Calculated properties

We ran SOGGA on TaNb₂IrNi₂ [No. 139] and found that its average DOS within approximately ±0.4 eV of the Fermi level is 0.911 states/eV per atom and its E_mix (ref. Nb₃IrNi₂ and Ta₃IrNi₂, both P4/mmm) is -1.632 meV/atom.
We ran SOGGA on Zr₄PtAu [No. 123] and found that its average DOS within approximately ±0.4 eV of the Fermi level is 0.658 states/eV per atom.
We ran DFT-PBEsol on Pt₄PdAu [No. 10] and found that its average DOS within approximately ±0.4 eV of the Fermi level is 1.341 states/eV per atom, its highest Gamma-point phonon wavenumber of the calculated cell is 205.7 cm⁻¹ and its E_mix (ref. Pt₂Pd and Pt₂Au, both I4/mmm) is -6.781 meV/atom.
We ran DFT (r2SCAN) on Pd3Au3Cu3InSn2 [P-1] and found that its average DOS within approximately ±0.4 eV of the Fermi level is 0.383 states/eV per atom and its E_mix (ref. PdAuCuIn and PdAuCuSn, both Pmmm) is -0.453 meV/atom.
When Zr6Ti4AgAu [I4/mmm] is calculated with DFT (r2SCAN), the average DOS within approximately ±0.4 eV of the Fermi level is 1.084 states/eV per atom.
We ran HISS on Sr2P [R-3m] and found that its average DOS within approximately ±0.4 eV of the Fermi level is 0.401 states/eV per atom.
When Pb5SnS5Te [P3m1] (-3% biaxial strain in the (11-20) plane, other dimensions held) is calculated with r²SCAN+rVV10, the average DOS within approximately ±0.4 eV of the Fermi level is 0.077 states/eV per atom.
When Al₆N₄PAs [No. 156] is calculated with MGGAC, the average DOS within approximately ±0.4 eV of the Fermi level is 0.050 states/eV per atom.
We ran r²SCAN+D3(BJ) on ordered ZrTiSi₀.₅Ge₀.₅ [No. 74] and found that its average DOS within approximately ±0.4 eV of the Fermi level is 0.764 states/eV per atom and its E_mix (ref. ZrTiSi and ZrTiGe, both P4/nmm) is 0.456 meV/atom.
When Mg₂Cu₃PtZn₆ [No. 44] is calculated with HSEsol, the average DOS within approximately ±0.4 eV of the Fermi level is 0.289 states/eV per atom.
When MoRuNi2 [C2/m] is calculated with hybrid DFT (HSE06), the average DOS within approximately ±0.4 eV of the Fermi level is 0.581 states/eV per atom.
We ran LDA (VWN) on Cd₂TaAlB₈ [No. 191] and found that its average DOS within approximately ±0.4 eV of the Fermi level is 0.198 states/eV per atom.